First-principles data

We ran DFT-HSE06 on Ga on Al's site next to Si on Al's site in α-Al2O3 (R-3c) (charge 0, spin 1/2, about C3 symmetry) (remark: this charge is never the stable one) and found that its total aluminum spin population is 0.03 electrons, its total gallium spin population is 0.45 electrons, its total oxygen spin population is 0.53 electrons and its total silicon spin population is 0.00 electrons.

When Pt on the Al site (Pt(Al)) in w-AlN (charge state -2, total spin 1/2, approximate point group C1) is calculated with DD-PBE0 on HSE06 geometries, the total aluminum spin population is 0.05 electrons, the total nitrogen spin population is 0.32 electrons and the total platinum spin population is 0.62 electrons.